Calculated properties

Formula & System & Functional & Remark & Result \\
\hline
pristine (111) facet of Al & ordered monolayer of the amine C12H27N (R-NH2 → RNH2*, R = dodecyl), 4.84 molecules per nm², 1 per cell & rev-vdW-DF2 & this kind of calculation missed its lab check; such tilts were far too large & tilt angle of the tails relative to the surface normal 35 degrees \\
amorphous Al$_2$O$_3$ with a surface OH density of 7.2 nm⁻² & F atom (in a molecule with no bond to the surface; bonded to C; F-C 1.31 Å; one of 4 alike) of intact adsorbed hexafluorobutadiene, coverage 0.90 per nm² & r2SCAN on r2SCAN+rVV10 geometries & one small patch, and a learned potential made the glass; the surface is metastable, as it has a lower form & Bader atomic charge q(F) in the electronic ground state -0.68 e; final-state partial charge on F from Bader analysis, including the charge of the core hole 0.04 e; ΔN$_{Bader}$ of the adsorbate (core-hole state minus ground state, overestimates charge transfer) 0.07; range of initial-state F 1s core-level shifts among like atoms (max − min) 0.14 eV \\
product complex for the gas-phase ligand-exchange reaction ReCl$_5$ + AlI$_3$ → ReCl$_4$I + AlClI$_2$ & triplet & ωB97X-D3(BJ) & - & scissile Re–Cl bond distance 2.51 Å; bond order (Mayer) of the Re–Cl bond broken on going from reactants to products 0.50; scissile Al–I bond distance 5.46 Å; bond order (Mayer) of the Al–I bond broken on going from reactants to products 0.00; r_Re–I (bond formed during the reaction) 2.55 Å; Re–I Mayer BO (bond made in the reaction) 1.30 \\
gaseous InMe2(iPr) & name: isopropyldimethylindium & binary-encounter-Bethe (BEB) theory on G0W0 levels//ωB97X-D3(BJ) & not checked against measurements & total electron-impact ionization cross section Q$_{ion}$(70 eV) 20.7 Å²; total electron-impact ionization cross section Q$_{ion}$(100 eV) 20.0 Å²; total electron-impact ionization cross section Q$_{ion}$(200 eV) 15.8 Å²; total electron-impact ionization cross section Q$_{ion}$(500 eV) 9.36 Å²; total electron-impact ionization cross section Q$_{ion}$(1000 eV) 5.70 Å² \\
α-cristobalite SiO2(101) with 4.9 single silanols per nm² & reaction O-SiH2(NEt2)* + NH3 → O-SiH(NH2)(NEt2)* + H2 (co-reactant's ligand exchange; following O-H* + SiH2(NEt2)2 → O-SiH2(NEt2)* + HNEt2; the grafted Si is bonded to one O of the surface), 1.63 nm² cell & transition-state theory on HSE06-D3(BJ)//r2SCAN+rVV10 with a ωB97M-V cluster correction & r2SCAN+rVV10 missed its lab check on barriers; a higher saddle may lie on the way & decadic logarithm of the unimolecular rate constant (s⁻¹) for reaction of the adsorbed complex at 300 °C -1.1; decadic logarithm of the unimolecular rate constant (s⁻¹) for reaction of the adsorbed complex at 400 °C 0.8 \\
third intermediate in the aqueous oxidation of the Cd-Se bond of Cd(OH)(H2O)2-SeH (a cluster model of CdSe) by Br2 & 3 further explicit waters, etchant at 1 mol/L, multistep oxidation; at this point: with the bond whole and no new group other than water on the metal after the oxidant has split & B3LYP-D4/C-PCM & - & internuclear distance of the scissile Cd–Se bond to the leaving group 2.912 Å \\
oxidative addition reaction Pt(CH$_3$)$_2$(CO)$_2$ + CH$_3$CH$_2$I → Pt(C$_2$H$_5$)(CH$_3$)$_2$I(CO)$_2$ in the gas phase & - & PW6B95-D3(BJ)//ωB97X-D3(BJ) & the same calculation in ωB97M-V missed its lab check on transition metals' reaction enthalpies & ΔH$_{rxn}$ at 298 K 0.5 kJ/mol \\
(112)[1-10] symmetric tilt grain boundary in C11b MoSi2 & pulled along its normal at 0 K with the lateral lattice held, 42-site bicrystal 4.5 Å across at its narrowest with boundaries 14 Å apart, 450 eV cutoff, strain counted from the clean bicrystal's length, tension positive & DFT-r2SCAN & not fully relaxed & tensile stress at 10.5% strain 15.6 GPa; tensile stress at 12% strain 15.3 GPa \\